OsAl (Pm-3m), free-standing 0.48 nm diameter [100] nanowire, 4 atoms per repeat, as Al2Os2, 300 K, current along the wire; RPBE on rescaled r2SCAN geometries (remark: not checked against measurements); ballistic conductance (Fermi level shifted by -0.2 eV) 5.32 G₀; ballistic conductance (Fermi level shifted by -0.1 eV) 4.84 G₀; ballistic conductance (Fermi level shifted by +0.1 eV) 3.82 G₀; ballistic conductance (Fermi level shifted by +0.2 eV) 2.61 G₀
cubic TaC (No. 225), freestanding NW (wire axis ∥ [100], D = 1.01 nm), 32 atoms per repeat, as Ta16C16, 300 K, current along the wire; PBEsol on rescaled r2SCAN geometries (remark: not checked against measurements); ballistic conductance 9.99 G₀; ballistic conductance per cross-sectional area 0.981 ×10¹⁵ S/m²; ratio to the bulk's ballistic conductance per area 1.03; ratio to the bulk's conductivity (at the same constant relaxation time) 0.701